Calculated properties

According to PBE0-D3(BJ)//ωB97X-D3(BJ), the gas-phase reaction MoCl5 + SiH3OH → Mo(OSiH3)Cl4 + HCl (second reactant: a molecular model of a lone silanol, in its smallest model; surface modeled: silica) (remark: not checked against measurements) has an activation enthalpy at 298 K (from separated reactants, doublet path) of 1.9 kJ/mol.
At the PW6B95-D3(BJ)//ωB97X-D3(BJ) level, the gas-phase silylation Sc(Me-amd)Cp2 + SiH4 → Sc(Me-amd)(SiH3)Cp + CpH (Me-amd: N,N'-dimethylacetamidinate) (remark: not checked against measurements; the saddle lies below the separated products) shows an activation enthalpy at 298 K (from separated reactants, singlet path) of 168.5 kJ/mol.